Calculated properties

Ge vacancy defect near the (001) Ge/GeO2 interface, depth 2.1 Å in Ge (interface 1), site coordinated by 4 Ge / HSE06 (remark: one site in one model; the defect moves or rebonds away from this site; includes a wider rearrangement of the stack; not converged with the cell's size; this method missed its lab check) / transition level above valence band of Ge (0/-1) 0.26 eV / transition level below conduction band of Ge (0/-1) 0.41 eV / transition level above valence band of amorphous GeO2 (0/-1) 3.80 eV / transition level below conduction band of amorphous GeO2 (0/-1) 1.38 eV / transition level above valence band of Ge (-1/-2) 0.45 eV / transition level below conduction band of Ge (-1/-2) 0.21 eV